Simulation summary

BaCdOPo (P6₃mc), (101̄0) plane strained biaxially by +0.75% by PET-MAD-S 1.6 (machine-learned potential) => E_strained − E_unstrained 0.675 meV atom⁻¹, mean biaxial stress (tension positive) 0.491 GPa